Calculated properties

An O atom (bonded to 2 Zr at 2.04 to 2.17 Å and 1 Hf at 2.15 Å; 2.4 Å from the defect's centre; 1.9 Å into the orthorhombic Hf0.5Zr0.5O2 from the interface) at interstitial H (charge -1; 0.4 Å into the amorphous SiO2 from the interface) in a stack of o-Hf₀.₅Zr₀.₅O₂(100)/a-SiO₂ heterostructure was studied in HSE06 ΔSCF (remark: atoms' shifts narrowly missed their lab check; one small model of the interface; the alloy is an ordered stand-in), where its core-level O 1s binding-energy shift (relative to the mean line inside the orthorhombic Hf0.5Zr0.5O2 without the defect) equals -0.37 eV. Within transition-state theory on ωB97M-V//PBE0-D3(BJ), the gas-phase reaction Hf(NMe2)3(StBu) → Hf(NMe2)3(SH) + Me2C=CH2 (remark: not checked against measurements) is found to have a log10 of the high-pressure rate constant in s⁻¹ (200 °C) of -10.4, a log10 of the high-pressure rate constant in s⁻¹ (300 °C) of -6.1 and a log10 of the high-pressure rate constant in s⁻¹ (400 °C) of -3.0. the reaction Mo(N(CH3)2)4(g) + 8/7 HCHO(g) → Mo(s) + 24/7 HN(CH3)2(g) + 4/7 HCN(g) + 8/7 CO(g) + 4/7 CH3(g) was studied in CCSD(T) with measured sublimation enthalpies, where its reaction enthalpy at 298 K equals -0.38 eV. c-C(CH₂CH₃)(O)CHCHCHCH/Ru(101̄5) was studied in RPBE//rev-vdW-DF2 (remark: the same calculation in rev-vdW-DF2 missed its lab check), where its formation energy (against CH4(g), H2O(g) and H2(g)) equals 7.94 eV. The point defect Ruᵢ in tetragonal ZrO₂ was studied in r2SCAN with HSE06 band edges (remark: a lower state may be missing; less sure for a partly filled d or f shell; the host's gap may be too narrow), where its transition level above valence band (+3/+2) equals 2.25 eV, its transition level below conduction band (+3/+2) equals 3.45 eV, its transition level above valence band (+2/0) equals 4.25 eV and its transition level below conduction band (+2/0) equals 1.46 eV. Within rev-vdW-DF2, the band of the O-H stretch of weakly hydrogen-bonded OH bonded to two Hf (2 modes per cell) at the reacting site after the step O-H* + HfCl4 → O-HfCl3* + HCl on hydroxylated monoclinic HfO2(001), with 7.6 bridging OH per nm² (1.1 nm² cell) (remark: not checked against measurements; the product may have lower forms) is found to have an infrared intensity (per cell, field normal to the surface) of 72 km/mol. The (311) surface of TiC (space group Fm-3m) (15.7 Å slab, cut between atomic planes 0.65 Å apart, with C outermost on one side and Ti on the other, reconstructed in a cell of 5.30 × 6.12 Å at 107°, on the side cut with Ti outermost, for the C atom 1.72 Å below the outermost atom) was studied in DFT-r2SCAN (remark: may depend on the slab's thickness; r2SCAN probably overstates the clean faces' magnetism), where its Bader charge equals -1.90 e, its shortest C-Ti distance equals 2.01 Å and its atomic magnetic moment equals 0.02 μB. CH₃OH* → CH₃O* + H* on Rh(111) precovered with 6.0 Cl/nm² (supercell area of 1.01 nm²) was studied in optB88-vdW//rev-vdW-DF2 (remark: the same calculation in rev-vdW-DF2 missed its lab check on clean surfaces' barriers), where its activation barrier from the adsorbed reactant equals 1.13 eV, its reverse activation barrier from the separately adsorbed products equals 0.58 eV, its energy of the transition state relative to the gas-phase reactant equals 0.28 eV and its energy of the transition state less that on the clean surface, both relative to the gas equals 0.13 eV. a short-circuited metal-insulator-metal stack (metal: Al(111), insulator: wurtzite Al₀.₆₇Sc₀.₃₃N(0001)) (8 cation planes thick, ordered alloy with zigzag chains of the rarer cation, fcc Al strained to fit the film, abrupt single-domain model, with 1/3 F added for each outermost cation at its top interface, at the top electrode) was studied in RPBE on r2SCAN+rVV10 geometries (remark: the same calculation in r2SCAN+rVV10 missed its lab check; an electrode reconstructed; includes any change in the interface's bonding), where its change in the electron barrier on polarization switching (pointing away from the electrode minus toward it) equals 0.94 eV. the vapor-phase conversion of Ni(CO)₃ into NiH(OH)(CO)₃ via H₂O oxidative addition was studied in ωB97X-D3(BJ), where its Hirshfeld charge on the Ni in the product equals 0.04 e. Within rev-vdW-DF2, single Pb atom on freestanding 1H-TaS₂ monolayer with an S divacancy formed by removing the top and bottom S atoms of one column (adsorption site, 46-atom periodic sheet) is found to have a work function (on the atom's side) of 5.57 eV. Within LAK on r2SCAN geometries, a Ga atom (bonded to 4 O; 3.67 Å from the defect) at interstitial H (charge -1; as H on metal; nearest metals Zn at 1.7 Å, Zn at 1.8 Å, Ga at 3.0 Å, Ga at 3.0 Å and Zn at 3.2 Å) in amorphous InGaZnO₄ (remark: such values missed their lab check; a learned potential made the glass; usually not the lowest form at this charge) is found to have a quadrupole coupling C_Q of ⁷¹Ga of -11.9 MHz. Within transition-state theory on optB88-vdW//r2SCAN+rVV10 (no better than guessing on published processes), the initial uptake of SiH3Cl with no inhibitor on bare Si0.5Ge0.5(100), with buckled dimers (p(2×2)) versus amorphous SiO2 with 4.1 OH per nm² (precursor pressure of 10 Pa) (remark: r2SCAN+rVV10 missed its lab check on sticking probabilities; first steps on ideal surfaces, not a film's selectivity; one patch of a glass that a learned potential made; the limits are for a further step that takes 1 s or no time; the slab has a lower form; this approach missed its lab check on selectivity; uptake on bare SiGe may be too low) is found to have a lower limit of log10 of the uptake rate on bare SiGe over that on SiO2 (400 °C) of 4.1, a lower limit of log10 of the uptake rate on bare SiGe over that on SiO2 (500 °C) of 2.1, a lower limit of log10 of the uptake rate on bare SiGe over that on SiO2 (600 °C) of 0.5, a upper limit of log10 of the uptake rate on bare SiGe over that on SiO2 (400 °C) of 7.8, a upper limit of log10 of the uptake rate on bare SiGe over that on SiO2 (500 °C) of 7.2 and a upper limit of log10 of the uptake rate on bare SiGe over that on SiO2 (600 °C) of 6.8. the reaction AlH(N(CH3)2)2* → Al(N(CH3)2)2* + H* on Al-terminated Al3Ta(110) was studied in r2SCAN+rVV10//rev-vdW-DF2 (remark: the same calculation in rev-vdW-DF2 missed its lab check; no saddle was found on the path; the top lies below the separated reactants or products), where its energy of the proposed path's top above the adsorbed reactant equals 0.79 eV and its energy of the proposed path's top relative to the gas-phase reactant equals -2.52 eV. gaseous Ga(allyl)Me (name: (allyl)(methyl)gallium) was studied in binary-encounter-Bethe (BEB) theory on Hartree-Fock orbitals with an ωB97M-V threshold (remark: not checked against measurements), where its peak total electron-impact ionization cross section equals 13.9 Å² and its electron energy at the peak of the ionization cross section equals 70 eV. gaseous C7H8 (SMILES CCC1=CC=C[C]1) was studied in ωB97M-V//ωB97X-D3(BJ) (remark: not checked against measurements), where its adiabatic electron affinity equals 1.66 eV.